We ran r²SCAN on orthorhombic Ca$_{3}$Mg$_{2}$In$_{3}$ (Immm) and found that its unit cell dimension a is 4.730 Å, its lattice parameter b is 4.959 Å, its unit-cell parameter c is 18.02 Å, its crystal density is 4.034 g cm⁻³, its avg. NN distance r$_{NN}$ is 3.155 Å and its smallest interatomic separation is 3.004 Å.

We ran r²SCAN on Zr6V5BiC2 (R3m) (far pair) and found that its near-Fermi-level density of states (DOS, window half-width ≈ 0.4 eV) is 1.114 states/eV per atom and its pair association energy (negative favors association) is 0.504 eV.

When the monoclinic Fe$_{5}$O$_{8}$(110) surface (C2/m) (film thickness 14.3 Å) is calculated with GGA-PBEsol, the magnetic moment per atom is 1.18 μ_B/atom.

We ran HSE on the rhombohedral KRuO$_{3}$(10-11) surface (R-3m) (film thickness 4.5 Å) and found that its calculated VBM–CBM gap is 0.00 eV.